A nanosheet of germanium carbide (bilayer, one layer rotated by 180°, C at the hollow site) was studied in DFT-LDA, where its electron affinity χ equals 4.24 eV.

A nanosheet of tungsten diselenide (two monolayers in the same orientation, selenium above tungsten) was studied in PBE+D3(BJ) (remark: doubtful), where its electron affinity χ equals 3.66 eV.